[DFT (r2SCAN)] UAl₃C₃ (P6₃/mmc, hexagonal): formation energy = -0.3 eV per atom
[DFT (r2SCAN)] infinite-layer CaCuO₂: formation energy = -2.0 eV per atom
[DFT (r2SCAN)] Na₃Ba₂N (P3̄m1, trigonal): formation energy = -0.3 eV per atom
[DFT-PBE] YNb₃O₆ (P6̄2m, hexagonal): formation energy = -2.7 eV per atom
[r²SCAN+rVV10] BaIn₂Se₄ (Pnma, orthorhombic): formation energy = -1.2 eV per atom
[DFT (r2SCAN)] Cu₂Al₃TaS₈ (R3̄m, rhombohedral): formation energy = -1.0 eV per atom
[r²SCAN+rVV10] YVO₄ (I4₁/amd, tetragonal): formation energy = -3.3 eV per atom
[rev-vdW-DF2] GaTeCl (Pnnm, orthorhombic): formation energy = -0.8 eV per atom
[r²SCAN+rVV10] In2TeCl6 (Fm-3m): formation energy = -0.9 eV per atom
[DFT (r2SCAN)] PrTiN₂ (Pmmn, orthorhombic): formation energy = -1.7 eV per atom
[rev-vdW-DF2] LaBiSe (P4/nmm): formation energy = -1.5 eV per atom
[hybrid DFT (HSE06)] CsNaSiF₆ (F4̄3m, cubic): formation energy = -3.2 eV per atom